Task: estimate the vdW-DF-cx result for AlNbO4 (space group Pnc2) (+2.4% uniaxial strain along [100], other dimensions held).
Answer: E(ε) − E(0) 6.354 meV per atom and applied uniaxial stress (σ > 0 for tension) 8.776 GPa

Task: estimate the r²SCAN result for Al2B3N5 (space group I-4m2) (-2% biaxial strain in the (100) plane).
Answer: E(ε) − E(0) 15.51 meV per atom and avg. in-plane stress (+ = tension) -16.45 GPa